Simulation summary

Q: What does PBEsol+D3(BJ) give for a (11-20) slab of α-alane (AlH3) (6.7 Å thick film)?
A: The ionization potential is 6.38 eV.

Task: estimate the PBE+D3(BJ) result for an AgBi2S3Br(010) slab in P2_1/m, #11 (6.0 Å thick film).
Answer: calculated lowest direct bandgap 1.099 eV

Task: estimate the r2SCAN+SOC result for a Ni2In3(0001) slab in P-3m1, #164 (10.7 Å thick film) (remark: doubtful: it includes the strain energy of another functional's geometry).
Answer: γ_surf 1.19 J m-2

Q: What does DFT (PBE) give for B substituting for Si in Ge5SiC2 in R3m (1 in 4)?
A: The density of states within about 0.4 eV of the Fermi energy is 0.090 states/eV per atom.

Q: What does PBE+D3 give for a nanosheet of Sn4Se3S5 in Cm, #8 (layer count 2) (remark: doubtful)?
A: The ionization potential is 6.27 eV.

Task: estimate the DFT (PBE) result for a neutral V_Hf center in HfTiSi4 in F222, #22 (36-atom cell, chemical potentials of the pure elements).
Answer: E_f 3.69 eV

Q: What does HSE06@PBE give for a sheet of BiSbSe2Te?
A: The ionization potential is 5.81 eV.

Task: estimate the DFT (PBE) result for a Ge_Bi center in LuBiAl2O6 in R3, #146 (site fraction 1/4).
Answer: substitution energy 1.01 eV